Simulation summary

According to WC, TaW (space group R-3m) (remark: doubtful: it includes the strain energy of another functional's geometry) has an energy relative to the Cmmm structure of 400.9 meV/atom.
At the PBEsol level, ZnCr2O4 (space group I41/amd) shows a lowest optical phonon at the zone centre (negative if imaginary) of 130.9 cm⁻¹.
At the MACE-MPA-0 (machine-learned potential) level, ordered Si3.5Ge1.5C2 (space group Imm2) (remark: without LO-TO splitting) shows a highest zone-center phonon frequency of 595 cm⁻¹.
According to PBE+D3(BJ), Cd2Au2O5 (space group P-3m1) has a volume of 13 Å³ per atom.
According to PBEsol, Zr2Ga3Al3 (space group I-4m2) (-1.6% biaxial strain in the (001) plane) has a density of states within about 0.2 eV of the Fermi level of 0.233 states/eV per atom, an energy relative to the unstrained cell of 7.308 meV/atom and a mean in-plane stress, positive in tension of -4.413 GPa.
At the PBE level, In2GaAlAs4 (space group P-4m2) shows an elastic constant C44 of 39.70 GPa, a Poisson's ratio (Hill average) of 0.263, a Vickers hardness (empirical estimate) of 4.639 GPa, a longitudinal speed of sound in a polycrystal of 4.410 km/s, a transverse speed of sound in a polycrystal of 2.501 km/s and an elastic Debye temperature of 277.9 K.
According to rVV10, Ge2SiC (space group P-6m2) (at a pressure of 2 GPa) has a lattice constant a of 3.718 Å, a lattice constant c of 6.896 Å, a density of 3.727 g/cm³, a mean distance to the nearest neighbour of 2.147 Å, a shortest distance from Si to its first shell of neighbours of 2.147 Å and a longest distance from Si to its first shell of neighbours of 2.147 Å.
At the PBE level, AlBAs2 (space group P-4m2) shows a bulk modulus of 89 GPa.
At the PET-OMat-S (machine-learned potential) level, Cs2LiGaCl6 (space group P4/mmm) shows a volume of 29 Å³ per atom.
According to HSE06@PBE, GaB3N3As (space group Pmm2) has a computed smallest direct gap of 1.798 eV.
At the r2SCAN level, K2Se3 (space group Cmc21) shows a computed band gap of 0.9 eV.
According to GFN1-xTB (tight binding), Ga5AlP3As3 (space group Pmm2) has a volume of 23 Å³ per atom.
At the PBE level, B20 CoSi (space group P213) (-4.5% (001) biaxial strain) shows a computed band gap of 0.0 eV.
According to LAK, La3Hg (space group I4/mmm) has a density of states within about 0.2 eV of the Fermi level of 1.280 states/eV per atom and a mean Fermi velocity of 3.218 10⁵ m/s.
According to r²SCAN+D3(BJ), Zn3GeO4 (space group Cm) (remark: doubtful: the gap is so narrow that the bands may be crossed or inverted) has a computed smallest direct gap of 1.849 eV.
According to PBEsol, ordered LuIn0.5Ga0.5O3 (space group P-3m1) (remark: without LO-TO splitting) has a highest zone-center phonon frequency of 658 cm⁻¹.